DFT results

Crystal & System & Method & Remark & Result \\
\hline
short-circuited VN(110)/wurtzite AlN(0001)/VN(110) capacitor & d = 8 cation planes, B1-phase VN strained to be commensurate with the film, one domain, abrupt junctions, P pointing toward higher plane numbers & r²SCAN+rVV10 & not checked against measurements; the electrode is strained by up to 7.3%; an electrode reconstructed & density of states at the Fermi level in cation plane 7 0.0018 per eV per cation; density of states at the Fermi level in cation plane 8 0.0097 per eV per cation \\
(0001)-oriented wurtzite GaN between short-circuited nitrogen-terminated TiN(111) electrodes & d = 8 cation planes, B1-phase TiN strained to be commensurate with the film, one domain, abrupt junctions, P pointing toward higher plane numbers & r²SCAN+rVV10 & not checked against measurements; the electrode is strained by up to 6.6%; an electrode reconstructed & density of states at the Fermi level in cation plane 7 0.00060 per eV per cation; density of states at the Fermi level in cation plane 8 0.0046 per eV per cation \\
a shorted capacitor of polar (Pca21) Hf0.5Zr0.5O2 (001) between Mo(110) electrodes & 8 cation planes thick, ordered alloy, bcc Mo strained to fit the film, abrupt single-domain model, polarization counted from cubic fluorite, with 1/2 O added for each outermost cation at its top interface, polarized away from the top interface, planes counted from the interface that the polarization points away from & r²SCAN+rVV10 & not checked against measurements & density of states at the Fermi level in cation plane 7 0.0088 per eV per cation; density of states at the Fermi level in cation plane 8 0.17 per eV per cation \\
a shorted capacitor of tetragonal (P4mm) PbZr0.5Ti0.5O3 (001) between IrO2-ended SrIrO3(001) electrodes & 17 cation planes thick, ending in PbO, ordered alloy, cubic perovskite SrIrO3 strained to fit the film, abrupt single-domain model, planes counted from the interface that the polarization points away from & r²SCAN+rVV10 & not checked against measurements & density of states at the Fermi level in cation plane 7 6.5e-07 per eV per cation; density of states at the Fermi level in cation plane 8 2.9e-07 per eV per cation; density of states at the Fermi level in cation plane 9 8.9e-08 per eV per cation; density of states at the Fermi level in cation plane 10 4.2e-07 per eV per cation; density of states at the Fermi level in cation plane 11 2.2e-06 per eV per cation; density of states at the Fermi level in cation plane 12 1.4e-05 per eV per cation \\
polar tetragonal (P4mm) BaTiO$_3$(001) slab between the (001) faces of two short-circuited chromium electrodes & 17 cation planes thick, ending in TiO2, bcc Cr strained to fit the film, abrupt single-domain model, planes counted from the interface that the polarization points away from & r²SCAN+rVV10 & not checked against measurements & density of states at the Fermi level in cation plane 7 0.00028 per eV per cation; density of states at the Fermi level in cation plane 8 5.1e-06 per eV per cation; density of states at the Fermi level in cation plane 9 0.00037 per eV per cation; density of states at the Fermi level in cation plane 10 1.7e-05 per eV per cation; density of states at the Fermi level in cation plane 11 0.0022 per eV per cation; density of states at the Fermi level in cation plane 12 0.00011 per eV per cation \\
shorted MIM capacitor with a wurtzite Al$_{0.75}$Y$_{0.25}$N(0001) dielectric and Cu(111) electrodes & 8 cation layers, cation-ordered alloy with the minority species in zigzag chains, face-centered cubic Cu strained into lattice match with the film, sharp-interface monodomain model, layers indexed from the interface at the tail of P & r²SCAN+rVV10 & not checked against measurements & density of states at the Fermi level in cation plane 7 0.013 per eV per cation; density of states at the Fermi level in cation plane 8 0.051 per eV per cation \\
shorted MIM capacitor with a wurtzite GaN(0001) dielectric and Pd(111) electrodes & sharp-interface monodomain model, 8 cation planes numbered from tail to head of P, Pd (fcc, Fm-3m) strained to the film's in-plane cell & r²SCAN+rVV10 & not checked against measurements & density of states at the Fermi level in cation plane 7 0.017 per eV per cation; density of states at the Fermi level in cation plane 8 0.033 per eV per cation \\
polar tetragonal (P4mm) PbTiO$_3$(001) slab between the (001) faces of two short-circuited platinum electrodes & 16 cation planes thick, ending in TiO2 below and PbO above, fcc Pt strained to fit the film, abrupt single-domain model, polarized toward the top interface, planes counted from the interface that the polarization points away from & r²SCAN+rVV10 & not checked against measurements & density of states at the Fermi level in cation plane 7 1.5e-06 per eV per cation; density of states at the Fermi level in cation plane 8 1.1e-06 per eV per cation; density of states at the Fermi level in cation plane 9 1.7e-06 per eV per cation; density of states at the Fermi level in cation plane 10 8.7e-06 per eV per cation; density of states at the Fermi level in cation plane 11 2.8e-05 per eV per cation; density of states at the Fermi level in cation plane 12 0.00013 per eV per cation \\
(001)-oriented polar orthorhombic Hf$_{0.5}$Zr$_{0.5}$O$_2$ (space group Pca2_1) between short-circuited (110)-oriented tungsten electrodes & 8 cation planes thick, ordered alloy, bcc W strained to fit the film, abrupt single-domain model, polarization counted from cubic fluorite, with 1/2 O added and 1/2 H added for each outermost cation at its top interface, polarized toward the top interface, planes counted from the interface that the polarization points away from & r²SCAN+rVV10 & not checked against measurements & density of states at the Fermi level in cation plane 7 0.0050 per eV per cation; density of states at the Fermi level in cation plane 8 0.071 per eV per cation \\
capacitor stack at 0 V (film: wurtzite GaN (0001), both electrodes: N-terminated WN (0001)) & monodomain film of 8 cation layers, abrupt interfaces, WN in the NiAs structure strained to match it, layer 1 at the tail of the polarization vector & r²SCAN+rVV10 & not checked against measurements; an electrode reconstructed & density of states at the Fermi level in cation plane 7 0.0050 per eV per cation; density of states at the Fermi level in cation plane 8 0.0086 per eV per cation \\
shorted MIM capacitor with a wurtzite AlN(0001) dielectric and W(110) electrodes & 8 cation planes thick, bcc W strained to fit the film, abrupt single-domain model, polarized from bottom to top, with one N moved from the film's outermost layer into the electrode at the bottom interface, one per 42 Å², neutral cell, planes counted from the interface that the polarization points away from & r²SCAN+rVV10 & not checked against measurements & density of states at the Fermi level in cation plane 7 0.0043 per eV per cation; density of states at the Fermi level in cation plane 8 0.021 per eV per cation \\
shorted MIM capacitor with a wurtzite Al$_{0.67}$Sc$_{0.33}$N(0001) dielectric and Al(111) electrodes & 8 cation planes thick, ordered alloy with zigzag chains of the rarer cation, fcc Al strained to fit the film, abrupt single-domain model, with 1/3 O added for each outermost cation at its top interface, polarized toward the top interface, planes counted from the interface that the polarization points away from & r²SCAN+rVV10 & not checked against measurements; an electrode reconstructed & density of states at the Fermi level in cation plane 7 0.0059 per eV per cation; density of states at the Fermi level in cation plane 8 0.050 per eV per cation \\